Simulation summary

am-InGaZnO4, Zn atom (bonded to 4 O; 3.79 Å from the defect) at an O vacancy holding one H (charge -1; as H on metal; the missing O was bonded to 1 In, 1 Ga and 1 Zn; nearest metals Ga at 1.4 Å, In at 1.7 Å, Zn at 2.2 Å, Zn at 3.3 Å and In at 3.5 Å) by DFT-r2SCAN (remark: not checked against measurements; a learned potential made the glass; metals trap two of the electrons, and in HSE06 such forms are almost never as stable as charge +1; without the cell's charged background, about 0.2 eV higher per unit of positive charge; with the core hole its sign may differ) => initial-state Zn 1s core-level binding energy shift relative to the Zn average in the defect-free film 0.03 eV, initial-state ΔBE(Zn 1s) vs. the same atom without the defect 0.19 eV